We ran HSE06 hybrid DFT on a pair made of a F dopant on an O site and an Al dopant on a Ti site in rutile (TiO2) (charge +1, spin 1/2, about C1 symmetry, nucleus: O with 3 Ti at 1.93 to 1.98 Å, 2.74 Å from the atom with the most spin, mean of 2 alike) and found that its net p spin on the atom (in its PAW sphere) is 0.015 electrons.
When an O vacancy with added NH near the interface of Al2O3 on Al0.25Ga0.75N(0001) (0.8 Å into the amorphous Al2O3 from interface 1, the Ga face, (0001), of Al0.25Ga0.75N against Al2O3) is calculated with HSE06 hybrid DFT (remark: one site in one model; a nearby site is lower; a lower state of another sort isn't counted; a lower structure may be missing; not checked against measurements), the passivation reaction energy (negative if exothermic) exchanging atoms with N2 molecules and H2 molecules (Fermi level at mid-gap of Al0.25Ga0.75N) is -1.36 eV and the passivation reaction energy (negative if exothermic) from NH3, releasing H2 (Fermi level at mid-gap of Al0.25Ga0.75N) is -0.25 eV.
When the reaction 5/2 ZrBr4(g) + Si2Cl6(g) + 5 H2(g) → ZrSi2(s) + 3/2 ZrCl4(g) + 10 HBr(g) is calculated with RPBE//rev-vdW-DF2 (remark: this method missed its lab check, putting depositions too far uphill), the electronic reaction energy is 7.70 eV, the reaction free energy with each gas at 1 bar (200 °C) is 5.43 eV, the reaction free energy with each gas at 1 bar (300 °C) is 4.99 eV and the reaction free energy with each gas at 1 bar (400 °C) is 4.57 eV.
When the reaction Sn-O + H2 → Sn-H + H-O of one molecule with one Sn-O bond in SnO2 glass (at one 2.03 Å bond picked as typical, with the attacked Sn bonded to 6 O, and the leaving O to 3 Sn at angles of 107° and 127° to the bond) is calculated with rev-vdW-DF2 on r2SCAN+rVV10 geometries (remark: barely checked against measurements; a learned potential made the glass; probably about 0.2 eV too low, to judge by coupled cluster on molecules; the search is unsure in glasses with a metal; reducing the cations instead may be far more favourable; the attacked bond doesn't fully break), the transition-state energy (relative to the free gas and the empty glass) is 2.08 eV and the activation barrier (from the molecule's lowest state beside the bond) is 1.57 eV.
When migration of the Ir interstitial in MoN [Pnma] (axes b < c < a) is calculated with r2SCAN meta-GGA (remark: not checked against measurements; the perfect host can distort, which makes this less sure), the migration barrier (along [010]) is 2.11 eV, the migration barrier (within the (100) plane) is 2.41 eV, the migration barrier (in all three dimensions) is 2.59 eV and the solution energy at the highest saddle (against bulk Ir) is 10.61 eV.
We ran transition-state theory on rev-vdW-DF2//r2SCAN+rVV10 on the reaction Ta-O-H* + AlMe3 → Ta-O-AlMe2* + CH4 (next cycle's ligand exchange; following O-H* + TaCl5 → O-TaCl4* + HCl and then O-TaCl4* + H2O → O-TaCl3(OH)* + HCl and then O-TaCl3(OH)* + H2O → O-TaCl2(OH)2* + HCl and then O-TaCl2(OH)2* + H2O → O-TaCl(OH)3* + HCl and then O-TaCl(OH)3* + H2O → O-Ta(OH)4* + HCl; the grafted Ta is bonded to one O and one OH of the surface) on α-cristobalite SiO2(101) at a hydroxyl coverage of 4.9 nm⁻² (one OH per silanol Si) (1.63 nm² cell) (remark: r2SCAN+rVV10 missed its lab check on barriers) and found that its log10 of the rate constant of crossing the barrier in s⁻¹ (from the adsorbed state, 100 °C) is 4.9, its log10 of the rate constant of crossing the barrier in s⁻¹ (from the adsorbed state, 200 °C) is 6.8, its log10 of the rate constant of crossing the barrier in s⁻¹ (from the adsorbed state, 300 °C) is 8.0 and its log10 of the rate constant of crossing the barrier in s⁻¹ (from the adsorbed state, 400 °C) is 8.9.
We ran PBE0-D3(BJ) on r2SCAN+rVV10 geometries on the reaction Se-Se + H2S → Se-SH + H-Se of one molecule with one Se-Se bond in GeSe2 glass (at one 2.34 Å bond picked for a low transition state, with the attacked Se bonded to 1 Se and 1 Ge, and the leaving Se to 1 Se and 1 Ge at an angle of 102° to the bond) (remark: the same calculation in r2SCAN+rVV10 missed its lab check on reaction energies; a learned potential made the glass) and found that its reaction energy (from the free gas and the empty glass, negative if favourable) is 0.53 eV.
When an O atom (bonded to 1 Ga and 2 Zn; 3.39 Å from the defect) at interstitial H (charge -1; as a hydroxyl; nearest metals Zn at 2.2 Å, Zn at 2.5 Å, Ga at 2.5 Å, Ga at 2.7 Å and Ga at 2.7 Å) in amorphous ternary oxide containing gallium and zinc in a mole ratio of 2 to 1 is calculated with r2SCAN meta-GGA (remark: such values missed their lab check; a learned potential made the glass; the structure isn't a minimum in HSE06; metals trap two of the electrons; includes a lasting rearrangement of the glass), the quadrupole coupling C_Q of ¹⁷O is 5.79 MHz and the field-gradient asymmetry η is 0.77.
When Si2H6* → SiH3SiH2* + H* on Br-precovered, Si-terminated tetragonal MoSi2(112) (6.5 Br/nm²) (1.24 nm² cell) is calculated with harmonic transition-state theory on rev-vdW-DF2 (remark: this method missed its lab check on clean surfaces' barriers; the layer has a lower arrangement that the search missed; the surface itself rearranges), the log10 of the reaction probability per collision from the gas (300 °C, if the layer doesn't block it) is -9.2.
When a surface O atom (bonded to H and Hf, and to Zr of the adsorbate; accepting an H bond from O; 1.7 Å below the adsorbate-free surface's top heavy atom) beside the adsorbed product of the step O-H* + ZrCp(NMe2)3 → O-Zr(C5H5)(NMe2)2* + HNMe2 on amorphous HfO2 with 6.7 OH groups/nm² (coverage 0.84 per nm²) is calculated with HSE06 ΔSCF on r2SCAN+rVV10 geometries (remark: its lab check passed, but had no case like this; one small patch, and a learned potential made the glass; the product may have lower forms), the core-level O 1s binding energy (from the vacuum level of the adsorbate-free surface, calibrated to one measured line) is 535.86 eV and the core-level O 1s binding-energy shift (relative to the substrate's own line) is 1.51 eV.
When an O atom (bonded to 2 Ga and 1 Zn; 2.78 Å from the defect) at an O vacancy holding two H (charge 0; as two H on metals; the missing O was bonded to 2 Ga and 1 Zn; nearest metals Ga at 1.8 Å, Ga at 1.9 Å, Zn at 2.4 Å, Zn at 2.6 Å and Ga at 3.4 Å) in amorphous ternary oxide containing gallium and zinc in a mole ratio of 1 to 1 is calculated with LAK on r2SCAN geometries (remark: such values missed their lab check; a learned potential made the glass; includes a lasting rearrangement of the glass), the quadrupole coupling C_Q of ¹⁷O is 3.63 MHz.
We ran r2SCAN ΔSCF on r2SCAN+rVV10 geometries on a surface Al atom (bonded to 3 N, and to Cl of the adsorbate; level with the adsorbate-free surface's top heavy atom) beside intact adsorbed SiHCl3 on bare (10-10) face of AlN (coverage 1.08 per nm²) (remark: its lab check passed, but had no case like this; partly dissociated, with a bond stretched by over 18%; its calibration, in a metal, may not carry over; at best metastable, as a reacted form is lower) and found that its core-level Al 2p3/2 binding energy (from the vacuum level of the adsorbate-free surface, calibrated to one measured line) is 78.03 eV.